First-principles data

SnNiZr half-Heusler
functional: DFT (r2SCAN)
lattice thermal conductivity along the most conductive direction at room temperature (BTE, r2SCAN): 17.89 W/mK

orthorhombic Ca-Ni-Cu compound Ca2Ni2Cu (013) surface (#71), non-spin-polarized
functional: r²SCAN+rVV10
E_vac − EF: 3.28 eV

SiO2 (P3121)
functional: a learned potential, quasi-harmonic to first order, on a structure that the potential relaxed and DFT didn't
thermal expansion coefficient along the c axis at room temperature from a machine-learned potential: 5.7 10⁻⁶/K
measured: SiO2 (low quartz, P3121): linear thermal expansion coefficient 14 10⁻⁶/K (along c, 273 to 833 K)

orthorhombic lanthanum nickel silicide La2Ni2Si (#71)
functional: DFT (r2SCAN)
r2SCAN electron-phonon resistivity at room temperature in the lowest-resistivity direction, including any SOC correction: 73.80 uOhm cm